CoPt3 [No. 221], Nb_Co, 11.1% Nb-doped | PBEsol+SOC | density of states within about 0.4 eV of the Fermi level 1.312 states/eV per atom | net spin moment of the cell 21.62 μB | largest spin moment on one atom 1.889 μB | largest orbital moment on one atom, in size 0.071 μB
CuGeAsSe [No. 160], Se_i^{0}, cell size N_atoms = 28 | DFT-PBEsol | density of states within about 0.4 eV of the Fermi level 0.312 states/eV per atom
Co3Ga [No. 225], Ir_Co (next to 8 Co), 1 in every 24 substituted | DFT-r2SCAN | substitution energy 0.12 eV
YSbS3 [No. 11], (010) facet, 10.1 Å slab | DFT-r2SCAN | ionization potential 5.15 eV
YAgSTe [P21] | MACE-MPA-0+D3(BJ) (machine-learned potential) | energy of formation -1.17 eV per atom
Co3RhCu4Al8 [No. 44] | TM (remark: doubtful: it includes the strain energy of another functional's geometry) | energy of mixing from RhCuAl2 and CoCuAl2 in the Cmme structure 5.001 meV/atom
Ti4CrPd3 [P4/mmm], (110) surface, 8.3 Å film | DFT-PBEsol | net moment 0.08 μB per atom
V5Rh4Pd [No. 123], Ti_V (site 1 of 3), 20% Ti-doped | DFT-r2SCAN | lattice constant a 2.740 Å | lattice constant c 18.33 Å | mean distance from the doped site to its 12 nearest neighbours 2.716 Å | change in volume per atom 1.935 %
La4YAu5 [No. 123], (101) facet, 14.4 Å slab | WC | work function 2.66 eV
Ti7WCu8 [No. 38] | DFT-r2SCAN | lattice constant a 3.129 Å | lattice constant b 6.150 Å | lattice constant c 23.34 Å
Au2Ag7Ga2 [No. 12] | PET-MAD-S 1.6 (machine-learned potential) | lowest optical phonon at the zone centre (negative if imaginary) 35.62 cm⁻¹
Co3NiPt4 [P1] | SevenNet-l3i5 (machine-learned potential) | bulk modulus 239 GPa
BaAu8Cu4 [No. 12], V_Au^{0} (14-fold site), 26-atom supercell, referenced to the pure elements | DFT-PBEsol | defect formation energy 0.69 eV
B2CV6 [No. 148] | PET-MAD-S 1.6 (machine-learned potential) | bulk modulus 190 GPa
TaNbFe2B2 [No. 38], Co_Fe (next to 1 B, 4 Fe, 1 Nb and 4 Ta), 1 in every 10 substituted | PBEsol+DMFT | largest lasting moment of a d shell in the paramagnet 1.858 μB | largest instantaneous moment of a d shell 2.354 μB
MoRh3Zn2 [No. 123] | PET-OMAD-S (machine-learned potential) | lowest optical phonon at the zone centre (negative if imaginary) 99.07 cm⁻¹